formula	space group	case	functional	remark	result
a shorted capacitor of polar (Pca21) Hf0.5Zr0.5O2 (001) between Ti-ended TiN(111) electrodes	-	8 cation planes thick, ordered alloy, rock-salt TiN strained to fit the film, abrupt single-domain model, polarization counted from cubic fluorite, with 1/6 O added for each outermost cation at its top interface, polarized away from the top interface	LDA on r²SCAN+rVV10 geometries	not checked against measurements; the film became distorted at an interface	electric field across the film thickness (negative when opposing the polarisation) -2.3 MV/cm
S substituting for Ni at the coincidence interface of Si-terminated NiSi<sub>2</sub>(111) with Si-terminated 3C-SiC(111)	-	substituting for Ni 0.7 Å from the interface plane, one solute atom per 1.13 nm², matched at 9:13 surface cells, rotated by 13.9°, SiC strained by 2.9% and 2.9%	r2SCAN	not checked against measurements; an idealized interface, with no sites tried inside the SiC; the solute relaxes over 1 Å off that site	segregation energy relative to a substitutional site in bulk NiSi<sub>2</sub> (negative = favorable segregation) -2.07 eV
fifth intermediate in the aqueous cleavage of the Si-N bond of Si(NHSiH3)(NH2)2-NH2 (a cluster model of silicon nitride) by HF with HCl	-	3 further explicit waters, etchant at 1 mol/L, its parts already together, associative path; at this point: adduct	ωB97M-V/SMD//B3LYP-D4	-	WBI(Si–N_leaving) 0.49; IAO charge on the central Si atom 1.76 e; IAO partial charge of the leaving nitrogen atom -0.78 e; bond order (Wiberg) of the new Si–O linkage 0.75
a Si vacancy near the interface of SiO2 on Si(001) (model 3)	-	2.1 Å into the Si from interface 1, at a site bonded to 4 Si	HISS	one site in one model; the defect moves or rebonds away from this site; includes a wider rearrangement of the stack; its rebonding leaves an atom further out short of a bond; the same calculation in HSE06 missed its lab check	+1/0 CTL with respect to the VBM of Si 0.77 eV; 0/-1 CTL with respect to the VBM of Si 0.89 eV
Nb on W's site beside P on Se's site in free-standing monolayer 2H-WSe2	-	-	dielectric-dependent range-separated hybrid r²SCAN	such values missed their lab check	charge-state transition level (−/2−) referenced to the VBM 1.91 eV; charge-state transition level (−/2−) under the CBM 0.67 eV; vacuum-referenced (-1/-2) charge transition level -3.86 eV
aqueous cleavage of the Si-O bond of Si(OSi(OH)3)F2-OSi(OH)3 (a cluster model of SiO2) by HF2⁻	-	3 further explicit waters, etchant at 1 mol/L, an alternative to the lowest path found, associative path	PBE0-D3(BJ)/SMD//B3LYP-D4	this method missed its lab check; rough, as a constrained structure stands in for a saddle	activation free energy at 25 °C (largest rise from the reactants or any earlier minimum) 31.7 kJ mol⁻¹
orthorhombic-phase Hf<sub>0.5</sub>Zr<sub>0.5</sub>O<sub>2</sub> with TiN(111) top and bottom electrodes and 5.6 O atoms added per nm²	-	O atom (bonded to 1 Ti at 1.91 Å and 2 Zr at 2.01 to 2.13 Å; 2.5 Å from the defect's centre; 1.9 Å into the orthorhombic Hf0.5Zr0.5O2 from the electrode's outer plane that the polarization points away from) at interstitial O (1.5 Å into the orthorhombic Hf0.5Zr0.5O2 from the electrode's outer plane that the polarization points away from) in a stack	LAK ΔSCF on r²SCAN geometries	atoms' shifts narrowly missed their lab check; one small model of the interface; the oxide has a head-to-head domain wall; includes a wider rearrangement of the stack; atoms move off their sites; the shift's zero is unsure by a few tenths of an eV	O 1s core-level shift from the average 3–5.5 Å-from-metal line of undefected orthorhombic Hf<sub>0.5</sub>Zr<sub>0.5</sub>O<sub>2</sub> -1.62 eV
amorphous In-Zn oxide (In:Zn = 1:5)	-	Zn atom (bonded to 4 O; 3.21 Å from the defect) at an O vacancy holding two H (charge 0; as two H on metals; the missing O was bonded to 2 In and 2 Zn; nearest metals Zn at 2.1 Å, Zn at 2.1 Å, In at 2.2 Å, In at 2.8 Å and Zn at 3.2 Å)	r2SCAN	such values missed their lab check; a learned potential made the glass	C_Q(⁶⁷Zn) 16.9 MHz; electric-field-gradient (EFG) asymmetry η 0.72
the gas-phase dissociative ionization e⁻ + SbCl3(SMe2) → SbCl3 + Me2S⁺ + 2 e⁻	-	-	ωB97M-V//ωB97X-D3(BJ)	not checked against measurements	thermochemical threshold at 0 K 8.97 eV
OSG (SiCOH) with one methyl group per Si atom (modeled as Si<sub>22</sub>C<sub>22</sub>O<sub>33</sub>H<sub>66</sub>)	-	reaction Si-CH3 + CH3OH → Si-OCH3 + CH4 of one molecule with one Si-CH3 bond, at one 1.85 Å bond picked for a low transition state, with the attacked Si bonded to 2 O and 2 C, and the leaving C to 3 H and 1 Si at angles of 111°, 111° and 112° to the bond	transition-state theory on r²SCAN+rVV10	not checked against measurements; the glass is a bond-switching model; may be several orders of magnitude too high; no tunnelling or back reaction	log₁₀ of the elementary-step rate constant in s⁻¹ once the molecule has reached the bond, at 25 °C -16.5; decadic logarithm of the rate in s⁻¹, normalised per bond, with the dissolved molecules in equilibrium with 1 bar of gas at 25 °C -19.1
Ga<sub>2</sub>O<sub>3</sub> in the amorphous phase	-	Ga atom (bonded to 4 O; 1.75 Å from the defect) at an O vacancy (charge +2; the missing O was bonded to 3 Ga; nearest metals Ga at 1.8 Å, Ga at 2.1 Å, Ga at 2.4 Å, Ga at 2.8 Å and Ga at 3.3 Å)	r2SCAN	such values missed their lab check; a learned potential made the glass; the structure isn't a minimum in HSE06; includes a lasting rearrangement of the glass	⁷¹Ga quadrupolar coupling constant C_Q 20.1 MHz; electric-field-gradient (EFG) asymmetry η 0.51
monoclinic ZrO2	P21/c	Ge on Zr's site next to Hf on Zr's site, charge -1, spin 1/2, about C1 symmetry, nucleus: O with 3 Zr at 2.08 to 2.19 Å, 2.57 Å from the atom with the most spin	r²SCAN on HSE06 geometries	this charge is never the stable one	quadrupolar coupling constant χ of oxygen-17 -1.22 MHz; N↑ − N↓ in the atom's Voronoi cell 0.041 electrons
amorphous indium zinc oxide with an atomic In:Zn ratio of 5:1	-	In atom (bonded to 6 O; 3.75 Å from the defect) at interstitial H (charge +1; as a hydroxyl; nearest metals Zn at 2.5 Å, Zn at 2.5 Å, In at 2.7 Å, In at 2.7 Å and In at 2.8 Å)	r2SCAN	not checked against measurements; a learned potential made the glass; without the cell's charged background, about 0.2 eV higher per unit of positive charge; with the core hole its sign may differ	initial-state In 1s binding energy relative to the average for indium in the defect-free film -0.42 eV; In 1s binding energy shift in the initial-state approximation, relative to the same atom without the defect -0.03 eV
bromellite (BeO)	-	Fe dopant on a Be site, with the pure elements as reservoirs	r²SCAN with HSE06 band edges	not checked against measurements	defect formation energy at mid-gap 5.20 eV; lowest-formation-energy charge state at midgap 0.00 e
Al<sub>2</sub>SiO<sub>5</sub> glass	-	one Ne atom, at one cell's bottleneck, in a ring of 4 Al, 2 Si and 6 O atoms, centred 1.43 Å from the nearest atom of the undisturbed glass, closest contact Ne to O 2.23 Å	r²SCAN+rVV10	not checked against measurements; a learned potential made the glass	activation energy for permeation, from the gas phase to the top of the easiest path through the glass 1.86 eV; ΔZPE (permeation barrier) 0.04 eV
amorphous HfO<sub>2</sub> surface with OH at an areal density of 6.7 nm⁻²	-	surface Hf atom (bonded to 6 O, and to N of the adsorbate; 3.0 Å below the adsorbate-free surface's top heavy atom) beside the adsorbed product of the step O-Hf(NMe2)3* + H2O → O-Hf(NMe2)2(OH)* + HNMe2 (earlier: Hf(NMe2)4 binds at O-H and loses NMe2 as HNMe2), coverage 0.84 per nm²	PBEsol ΔSCF on r²SCAN+rVV10 geometries	its lab check passed, but had no case like this; one small patch, and a learned potential made the glass; the product may have lower forms; less sure for a transition metal in a compound	Hf 4f7/2 CLS relative to the substrate component 0.42 eV
F diffusion along the coincidence interface of Cu(111) with Si-terminated 3C-SiC(111)	-	matched at 13:9 surface cells, rotated by 13.9°, SiC strained by -1.4% and -1.4%	r2SCAN	this method missed its lab check; an idealized interface	migration energy of the F–vacancy pair on Cu sites along [-101] 2.93 eV; migration energy of the F–vacancy pair on Cu sites along [1-21] 2.93 eV; interstitial F E<sub>m</sub> ∥ [-101] 1.64 eV; interstitial F E<sub>m</sub> ∥ [1-21] 1.64 eV
uncoated rutile-phase TiO<sub>2</sub>(110)	-	ordered monolayer of the thiol C2H6S (R-SH → RS* + H*, R = ethyl, H* on a surface anion)	BEEF-vdW on rev-vdW-DF2 geometries	this kind of calculation missed its lab check; sensitive to the slab's thickness; at one density or more, not every molecule is bonded to the surface; at one density or more, protons moved, so the layer isn't quite the equation's product	optimal packing density among 2.61, 3.49 and 5.23 (lowest energy per molecule) 2.61 molecules/nm²
otherwise clean Si(001)-2×1 with a top layer of Ge	-	reaction CH2* → CH* + H* (decomposition of an adsorbed fragment; the group's H moves to a surface Ge atom that is two bonds from its site) bridging the two atoms of one dimer (Ge and Ge), 2.36 nm² cell	rev-vdW-DF2//r²SCAN+rVV10	r2SCAN+rVV10 missed its lab check on barriers	reaction barrier 2.54 eV; barrier ΔE‡ to the back reaction 1.28 eV
Al<sub>3</sub>Ni	Pnma	cementite-type structure, axes c < a < b, in tension along [100], other stresses relaxed	r2SCAN	-	σ<sub>true</sub> at 15% tensile strain 12.8 GPa
c-Si	-	interstitial Mg atom, charge +1, spin 1/2, about Td symmetry, nucleus: Si with 4 Si at 2.36 Å, 4.73 Å from the atom with the most spin, mean of 4 alike	r²SCAN on HSE06 geometries	probably depends on the cell's size; sensitive to the k-mesh; the isotropic part lacks core polarization	isotropic HFCC of ²⁹Si -25.4 MHz; axial component b of the ²⁹Si hyperfine tensor (A∥ = a + 2b) -0.47 MHz
an O vacancy in a stack of monoclinic HfO2(001) between Ti3AlC(001) electrodes	-	4.1 Å from the electrode's outer plane at interface 1, in the monoclinic HfO2, at a site bonded to 4 Hf, 7.5×10¹³ per cm²	r2SCAN	one site in one model	number of electrons the electrode gains from the defect, from Bader analysis -0.08; shortest distance across the vacancy, Hf-Hf 3.37 Å
beta-Si3N4	P63/m	O on N's site next to a vacancy of N, on the N site with 3 Si neighbours at a mean 1.73 Å and the N site with 3 Si neighbours at a mean 1.74 Å, net spin 0 μB at charge +2 and 1 μB at charge +1, in a metastable form at charge +2	DD-r²SCAN	one charge is never the lowest (negative U); the pair isn't bound at some charges; such values missed their lab check	reorganisation energy λ for q = +2, starting at the q = +1 equilibrium geometry 1.50 eV; S<sub>HR</sub> in charge state +2, from the geometry of charge state +1 36; effective phonon energy at charge +2, +2/+1 configuration coordinate 38 meV; reorganisation energy λ for q = +1, starting at the q = +2 equilibrium geometry 1.87 eV; S<sub>HR</sub> in charge state +1, from the geometry of charge state +2 40; effective phonon energy at charge +1, +2/+1 configuration coordinate 43 meV
Ti-doped t-ZrO<sub>2</sub> (P42/nmc, 12.5% Ti on cation sites)	-	clamped to the polar phase's (111) plane at 0% biaxial strain, in its own lowest orientation, one quasi-random Zr28Ti4O64 cell	PBEsol	the same calculation in r2SCAN+rVV10 missed its lab check	energy relative to the polar orthorhombic Pca2_1 film 10.7 meV per formula unit